| formula | symmetry | system | method | remark | substitution energy E_sub [eV] |
|---|---|---|---|---|---|
| alpha-MgAgSb | - | Au-on-Ag substitution (9-fold site), 1/8 substitution | MACE-MPA-0 (machine-learned potential) | - | -0.41 |
| MgCd₅S₂Se₄ | R3, no. 146 | P-on-Se substitution (next to 3 Cd and 1 Mg), 1/8 substitution | hybrid DFT (HSE06) | - | 2.69 |
| Ti₂MoGe₆ | C222, no. 21 | Ta-on-Ti substitution, 1/8 substitution | hybrid DFT (HSE06) | doubtful: it includes the strain energy of another functional's geometry | 0.52 |
| SiO₂ | P1, no. 1 | vanadium-on-Si substitution (site 2 of 4), 1/16 substitution | hybrid DFT (HSE06) | doubtful: it includes the strain energy of another functional's geometry | 1.56 |